{"compound": "C vacancy with added 3 H near the interface of SiO2 on the polar faces of 4H-SiC", "system": "3.8 Å from the SiO2/4H-SiC(0001) Si-face interface (interface 1), on the 4H-SiC side", "method": "r2SCAN", "remark": "one site in one model; one charge is only metastable; the same calculation in HSE06 missed its lab check", "defect level (+3/+1) above EV of 4H-SiC [eV]": -0.48, "defect level (+2/+1) above EV of 4H-SiC [eV]": -1.51}